Computed values

Within DFT (r2SCAN), Mn₃Cr₄Fe₃CoSi₅ (R3m) (remark: doubtful) is found to have a density of states within about 0.4 eV of the Fermi level of 0.291 states/eV per atom, a spin polarisation near the Fermi level of 83.64 %, a largest spin moment on one atom of 3.337 μB and an energy of mixing from Mn3Cr5Fe3Si5 and Mn3Fe3Co5Si5 in the R3m structure of -11.81 meV/atom.